{"formula": "O vacancy with added F near the amorphous HfO2/amorphous In3GaZn2O8 interface", "case": "d_int = 0.5 Å (in a-In3GaZn2O8, from interface #1)", "xc": "HSE", "remark": "one site in one model; not checked against measurements", "binding energy (positive if bound) relative to interstitial F 5.4 Å into the amorphous In3GaZn2O8 (Fermi level at the CBM of amorphous In3GaZn2O8) [eV]": 2.29}